DFT results

* HfZrO4 (Pc), Y on Zr's site next to a vacancy of O, on the O site with 1 Hf + 2 Zr neighbours at a mean 2.11 Å, net spin 0 μB at charge -1 and 1 μB at charge -2, in a metastable form at charge -1: HISS (remark: one charge is never the lowest (negative U); the pair isn't bound at some charges) mass-weighted displacement ΔQ between charge states -1 and -2 2.28 amu^½ Å, maximum atomic displacement between charge states -1 and -2 0.13 Å